First-principles data

According to r2SCAN, Na4Li5(BO3)3 (space group C2/c) has a static permittivity of 8.1. At the r2SCAN level, Y2Ga3Si (space group Pmm2) shows a plasma energy (a) of 3.7 eV, a plasma energy (b) of 4.5 eV and a plasma energy (c) of 4.1 eV. According to r2SCAN and r2SCAN+rVV10, LaY2ScSe6 (space group R3) has a largest Pockels coefficient of 2.07 pm/V, a largest n3r of 36.8 pm/V and a largest n3r over the permittivity along the field of 2.11 pm/V. According to r2SCAN+U, HoCrO3 (space group Pnma) has a mean on site force constant (Ho) of 235 N/m, a mean on site force constant (Cr) of 382 N/m and a mean on site force constant (O) of 215 N/m. According to HSE06 with spin–orbit coupling, hole-type charge carriers in Mg2PN3 (space group Cmc2_1) has a highest power factor over relaxation time (300 K) of 12 ×10¹⁰ W/(m K² s), a highest power factor over relaxation time (600 K) of 35 ×10¹⁰ W/(m K² s) and a highest power factor over relaxation time (900 K) of 61 ×10¹⁰ W/(m K² s). According to r2SCAN+U, LuCrO3 (space group Pnma) (at 300 K) has a frequency below which heat is carried (50%) of 61 cm-1 and a frequency below which heat is carried (90%) of 260 cm-1. According to r2SCAN, SmCdGa (space group P-62m) has a rms displacement along one axis at 0 K (Sm) of 0.035 Å, a rms displacement along one axis at 0 K (Cd) of 0.041 Å and a rms displacement along one axis at 0 K (Ga) of 0.043 Å. According to r2SCAN, Cu2HgSiTeS3 (space group Cm) has a mean electronic permittivity of 9.55. According to r2SCAN+rVV10, BaIn2Te2Se2 (space group Cccm) (temperature: 600 K) has a lattice thermal conductivity of 0.73 W/(m K), an isotopically pure lattice thermal conductivity of 0.73 W/(m K), a lattice thermal conductivity in 100 nm grains of 0.60 W/(m K), a lattice thermal diffusivity of 0.62 mm²/s, an isochoric heat capacity of 1.18 MJ/(m³ K) and a heat capacity weighted anharmonic linewidth percent of frequency of 5.1. According to r2SCAN with spin–orbit coupling, electrons in InCl (space group Cmcm) has a Seebeck coefficient at 900 K (doping 1e+18 per cm³) of -619 μV/K, a Seebeck coefficient at 900 K (doping 1e+19 per cm³) of -427 μV/K, a Seebeck coefficient at 900 K (doping 1e+20 per cm³) of -236 μV/K and a Seebeck coefficient at 900 K (doping 1e+21 per cm³) of -88 μV/K. At the r2SCAN level, Na3VOS3 (space group Cmc2_1) (temperature: 300 K) shows a lattice thermal conductivity within one 100 nm grain (a) of 1.0 W/(m K), a lattice thermal conductivity within one 100 nm grain (b) of 0.88 W/(m K) and a lattice thermal conductivity within one 100 nm grain (c) of 1.3 W/(m K). According to r2SCAN with spin–orbit coupling, hole-type charge carriers in CaCd2P2 (space group P-3m1) has a Seebeck coefficient at 600 K (doping 1e+18 per cm³) of 611 μV/K, a Seebeck coefficient at 600 K (doping 1e+19 per cm³) of 414 μV/K, a Seebeck coefficient at 600 K (doping 1e+20 per cm³) of 225 μV/K and a Seebeck coefficient at 600 K (doping 1e+21 per cm³) of 72 μV/K.